Calculated properties

C14 Laves phase MgZn2, (20-21) surface plane by r2SCAN => surface energy γ 0.99 J/m²
tetragonal BaMg2Ge2 in I4/mmm by r2SCAN+rVV10 => elongation of the equilibrium morphology 1, ECS flatness 1.44, proportion of the equilibrium particle surface occupied by the dominant facet type 68 %, weighted surface energy of the Wulff shape 0.792 J/m², ΔEf (5 nm particle) -0.411 eV per atom, equilibrium morphology sphericity 0.90
monoclinic BiTa3O9 in P2_1/m by the study of doping limits (r2SCAN, against HSE06's band edges) => n-type doping limit below the conduction band minimum 1.24 eV, lowest Fermi level attainable by p-type doping, referenced to the VBM 1.73 eV
cubic La3Se4 in I-43d by r2SCAN => net magnetization 0.00 μB/atom
orthorhombic TiV2C2 in Immm, (0 1 1) surface plane by RPA, on RPBE's structures => E_ads^RPA(CO) -1.90 eV
tetragonal Y5Pd2Cd in I4/mcm by r2SCAN => crystal density 6.14 g/cm^3, energy relative to competing phases 28 meV atom⁻¹, energy of cohesion 4.29 eV per atom, total density of states (TDOS) at EF 0.99 per eV per atom
Sb4Se3S3 in Pmc21 by r2SCAN+rVV10, for its lowest face => γs 0.23 J/m²
Zr5TaSi4 in P4/m, (121) surface by r2SCAN => work function φ 3.79 eV
tetragonal CoGa4Al in I4/mcm, (1 1 2) surface plane, non-spin-polarized by r2SCAN => surface energy γ 1.08 J/m²
monoclinic Y2O2(O2) in C2/m, H at an interstitial site (H_i) by the study of a defect (r2SCAN, against HSE06's band edges) => ΔHf of the defect at EF = E_VBM + Eg/2 in its most favorable growth limit 1.05 eV
triclinic Li8Te2O9 in P-1 by r2SCAN => crystal density 3.76 g/cm^3, energy relative to competing phases 55 meV atom⁻¹, energy of cohesion 4.10 eV per atom
Ti5Sn3 in P63/mcm by r2SCAN+rVV10 => crystal density 6.58 g/cm^3, energy relative to competing phases 1 meV atom⁻¹, energy of cohesion 4.80 eV per atom, total density of states (TDOS) at EF 0.67 per eV per atom
rhombohedral USc2Ni9 in R-3m by r2SCAN => atomic volume 13.2 A^3/atom
Hf3AlN in Cmcm by r2SCAN => crystal density 11.55 g/cm^3, energy relative to competing phases -37 meV atom⁻¹, energy of cohesion 6.60 eV per atom, total density of states (TDOS) at EF 0.46 per eV per atom; vs expt.: Hf3AlN (phase not stated): density 11.2 g/cm³ (ceramic)
triclinic Mg7GaV8O16 in P-1 by HSE06 => atomic volume 9.8 A^3/atom
monoclinic Ti2V2C3 in C2/m by r2SCAN => formation energy per atom -0.82 eV per atom